Computed values

We ran scalar-relativistic r²SCAN on a free pair of neutral titanium and cobalt atoms (lowest-lying state found, measured from the free-atom dissociation limit) (remark: not checked against measurements) and found that its interatomic potential at 0.5 Å is 1064.6 eV, its interatomic potential at 0.6 Å is 536.0 eV and its interatomic potential at 0.7 Å is 283.9 eV.
We ran r²SCAN+rVV10 on F-substituted m-HfO2(-111), initially bare, with 5.3 O per nm² removed and 2 F added for each (simulation cell with a 1.31 nm² cross-section parallel to the surface) and found that its mean atoms-in-molecules (AIM) charge by Bader partitioning for added F with Hf coordination number 2 is -0.75 e and its average F-Hf distance for added F with 2 bonded Hf neighbors is 2.144 angstrom.